{"compound": "(110)-oriented Ba5Ag surface", "space_group": "No. 123", "system": "5.9 Å film", "method": "HSE06", "work function [eV]": 2.30}
{"compound": "(0001)-oriented Pd3In surface", "space_group": "No. 194", "system": "15.9 Å film", "method": "r2SCAN+rVV10", "work function [eV]": 4.87}
{"compound": "(0001)-oriented Ti3Mo2 surface", "space_group": "No. 166", "system": "9.1 Å film", "method": "WC", "work function [eV]": 3.20}
{"compound": "(110)-oriented HfCrFeAl surface", "space_group": "No. 216", "system": "6.5 Å film", "method": "r2SCAN", "remark": "doubtful: the cell isn't fully relaxed", "work function [eV]": 4.41}
{"compound": "(110)-oriented Ti4NiZn surface", "space_group": "No. 123", "system": "8.4 Å film", "method": "LDA", "work function [eV]": 3.61}
{"compound": "CrFe3Sb4", "space_group": "P-3m1", "system": "(10-10) surface, 10.2 Å film", "method": "PBEsol", "work function [eV]": 4.63}
{"compound": "(110)-oriented ZrPd2In surface", "space_group": "No. 225", "system": "6.9 Å film", "method": "MS-PBEl", "work function [eV]": 3.85}
{"compound": "H2Cd2O3", "system": "Va_H[0] in a sheet, 28-atom cell", "method": "BLYP", "remark": "doubtful", "work function [eV]": 4.45}